Simulation summary

| Compound | Symmetry | Case | experiment | Theory | Remark | Result |
|---|---|---|---|---|---|---|
| Fr2AgInCl6 | Fm-3m, No. 225 | O-for-Cl substitution, 1 out of 24 | - | r2SCANh | doubtful: the run may have ended in a false, metastable or unconverged electronic or spin state | theoretical widest gap in the density of states around E$_F$ 2.022 eV; theoretical energy gap between occupied and unoccupied states 0.000 eV; largest on-site spin moment 0.735 Bohr magnetons |
| Na$_6$P$_2$SbSe$_7$ | Cm, No. 8 | close pair | - | hybrid DFT (HSE06) | - | theoretical widest gap in the density of states around E$_F$ 0.954 eV; theoretical energy gap between occupied and unoccupied states 0.954 eV |
| magnesium cyanamide (MgCN$_2$) | P6$_3$/mmc, No. 194 | boron incorporated on the carbon sublattice (B$_{\mathrm{C}}$), 25% B | - | hybrid DFT (HSE06) | doubtful: the run may have ended in a false, metastable or unconverged electronic or spin state | theoretical widest gap in the density of states around E$_F$ 3.836 eV; net magnetic moment of the simulation cell (spin only) 0.375 Bohr magnetons; largest on-site spin moment 0.201 Bohr magnetons |
| Ag4Cl3Br | I-42m | Te substituting for Cl (site 2 of 2), 1 in 12 | - | DFT (r2SCAN) | - | theoretical widest gap in the density of states around E$_F$ 1.214 eV; theoretical energy gap between occupied and unoccupied states 0.000 eV |
| MgZnO$_2$ | C2/m, No. 12 | chlorine incorporated on the oxygen sublattice (Cl$_{\mathrm{O}}$) (next to 5 Mg and 1 Zn), 1 in 18 | Mg0.5Zn0.5O (alloy): band gap 4.5 eV (film) | DFT (LDA) | - | theoretical widest gap in the density of states around E$_F$ 1.887 eV; theoretical energy gap between occupied and unoccupied states 0.000 eV |
| zinc sulfide (ZnS) | P3m1, No. 156 | scandium incorporated on the zinc sublattice (Sc$_{\mathrm{Zn}}$) (site 1 of 8), 1 in 24 | undoped ZnS (phase not stated): band gap 3.7 eV (0 K) | DFT (r2SCAN) | doubtful: the moment doesn't fit the electron count, so bands are partly filled on this k-mesh | theoretical widest gap in the density of states around E$_F$ 2.715 eV; theoretical energy gap between occupied and unoccupied states 0.000 eV |
| Tl2ZrSe3 | P21/m | neutral Ar interstitial, 24-atom cell | - | HSE03 | - | theoretical widest gap in the density of states around E$_F$ 0.995 eV; theoretical energy gap between occupied and unoccupied states 0.995 eV |
| Mg2SiO4 | P-3m1 | Pt substituting for Mg (site 2 of 2), 6.25% Pt | undoped Mg2SiO4 (forsterite, Pnma): band gap 8.7 eV (300 K, normal-incidence specular reflectance) | HSEsol | - | theoretical widest gap in the density of states around E$_F$ 3.048 eV; theoretical energy gap between occupied and unoccupied states 3.048 eV; net magnetic moment of the simulation cell (spin only) 2 Bohr magnetons; largest on-site spin moment 1.330 Bohr magnetons |